When cyclo[C(C(CH)(CH3))CHCHC(CH3)CHCH]_ad + O_ad → cyclo[C(C(C)(CH3))CHCHC(CH3)CHCH]_ad + OH_ad on the (0001) surface of Ru is calculated with rev-vdW-DF2, the r(C···H) of the scissile bond in the transition structure is 1.50 Å, the d(H–O) at the transition state for the incipient bond is 1.27 Å, the rigid-slab imaginary frequency at the first-order saddle point, given as a positive number is 1590 cm-1, the net atomic Bader charges summed over the adsorbate in the transition state is -1.43 e and the ZPE correction to the forward barrier is -0.13 eV.